Simulation summary

According to SevenNet-0 (machine-learned potential), MnFe2Ge [R-3m, No. 166] (-3% isotropic strain within the (0001) plane) has an elastic strain energy of 26.99 meV per atom and a mean in-plane normal stress in the tension-positive convention of -12.92 GPa.